the reaction Rh(MeCp)(chd)* → Rh(chd)* + (MeCp)* on Rh(111) precovered with 5.7 NH per nm² (1.57 nm² cell, chd: 1,3-cyclohexadiene) was studied in rev-vdW-DF2 (remark: this method missed its lab check on clean surfaces' barriers; the barrier may be far too high, as the path may not begin at the reactant's lowest pose; the clean surface's value is doubtful; DFT didn't follow the whole path; it binds differently on the clean surface), where its change in transition-state energy from the clean surface, with both energies relative to the gas equals 1.67 eV.

A Cl atom (bonded to Al, and to Ni of the surface) of intact adsorbed AlMeCl2 on clean NiSi(010) surface (indexed in Pnma with b as the shortest axis) (adsorbed at a surface density of 0.89 × 10¹⁴ per cm²) was studied in r2SCAN ΔSCF on r2SCAN+rVV10 geometries (remark: not checked against measurements; the thin slab distorts; the surface is metastable, as it has a lower form; at best metastable, as a reacted form is lower), where its core-level Cl 2p3/2 binding-energy shift (relative to Cl bonded to Al in gaseous AlMeCl2, after adding the adsorbate-free surface's work function) equals -2.22 eV, its initial-state part of the Cl 2p3/2 shift (relative to Cl bonded to Al in gaseous AlMeCl2, after adding the adsorbate-free surface's work function) equals 0.43 eV and its final-state (screening) part of the Cl 2p3/2 shift (relative to Cl bonded to Al in gaseous AlMeCl2, after adding the adsorbate-free surface's work function) equals -2.65 eV.

Within transition-state theory on rev-vdW-DF2//r2SCAN+rVV10, the etch step (*Ge)Ge(OH)3 + HCl(g) → *GeH + GeCl(OH)3(g) (HCl breaking the last Ge-Ge back bond) on Ge(111), with one H on each top Ge atom (1.25 nm² cell) (remark: r2SCAN+rVV10 missed its lab check on barriers) is found to have a log10 of the reaction rate per free site in s⁻¹ from the gas phase at 1 Torr and 25 °C of -15.9, a log10 of the reaction rate per free site in s⁻¹ from the gas phase at 1 Torr and 250 °C of -8.4, a log10 of the reaction rate per free site in s⁻¹ from the gas phase at 1 Torr and 600 °C of -4.4, a base-10 logarithm of the first-order rate constant in s⁻¹ for reaction of the adsorbed reactant at 25 °C of -12.5, a base-10 logarithm of the first-order rate constant in s⁻¹ for reaction of the adsorbed reactant at 250 °C of -2.1 and a base-10 logarithm of the first-order rate constant in s⁻¹ for reaction of the adsorbed reactant at 600 °C of 3.5.

A Ga atom (bonded to 4 O; 3.66 Å from the defect) at an O vacancy holding two H (charge 0; as two H on metals; the missing O was bonded to 2 Ga and 2 Zn; nearest metals Zn at 1.9 Å, Ga at 2.0 Å, Ga at 2.1 Å, Zn at 2.4 Å and Zn at 3.4 Å) in non-crystalline In–Ga–Zn oxide with [In]:[Ga]:[Zn] = 1:3:2 was studied in r2SCAN (remark: such values missed their lab check; a learned potential made the glass), where its ⁷¹Ga quadrupole coupling C_Q (eQV_zz/h) equals -17.0 MHz and its quadrupolar asymmetry parameter η$_{Q}$ equals 0.42.

Li on Mg's site next to N on O's site in MgO (Fm-3m) (charge +3, spin 1/2, about Cs symmetry, nucleus: Mg with 6 O at 2.03 to 2.38 Å, 3.3 Å from the atom with the most spin, mean of 2 alike) was studied in HSE06 (remark: the isotropic part lacks core polarization), where its isotropic HFCC of magnesium-25 equals -0.41 MHz and its ²⁵Mg axial hyperfine parameter b (A∥ = a + 2b) equals -0.21 MHz.

Within HSE06, V_As near the interface of coherently strained Al$_{0.25}$Ga$_{0.75}$As on GaAs(001) (in the Al$_{0.25}$Ga$_{0.75}$As, 7.8 Å away from interface 2, site bonded to 1 aluminum and 3 gallium atoms) (remark: one site in one model; this method missed its lab check; includes rebonding) is found to have a mass-weighted displacement ΔQ between charge states +1 and -1 of 15.8 amu^½ Å.

Substitutional tellurium (TeC) in carbon (Fd$\bar{3}$m) (charge state +1, 1 unpaired electron, free-carrier scattering neglected) was studied in r2SCAN + T-matrix and Boltzmann transport (remark: this method missed its lab check on dopants that give free carriers; leaves out scattering by the defect's spin or reorientation), where its lattice thermal conductivity κ$_{L}$ (300 K, 1e17 defects/cm³) equals 2300 W/m-K, its lattice thermal conductivity (LTC) with 1 × 10^18 defects/cm^3 at T = 300 K equals 2070 W/m-K, its κ$_{ph}$ (T = 300 K, n$_{def}$ = 1 × 10¹⁹ cm⁻³) equals 1240 W/m-K and its lattice contribution to the thermal conductivity at 300 K with 1 × 10²⁰ defects per cm³ equals 352 W/m-K.

Within r2SCAN ΔSCF on r2SCAN+rVV10 geometries, a Cl atom (in AlCl2; bonded to Al, and to 3 Co of the surface) of the adsorbed product of the step AlCl3 → AlCl2* + Cl* on bare Co(0001) (coverage 1.19 per nm²) (remark: its lab check passed, but had no case like this; the product may have lower forms) is found to have an E$_{B}$(Cl 2p3/2) (E$_{F}$ = 0, calibrated to one experimental line) of 199.10 eV.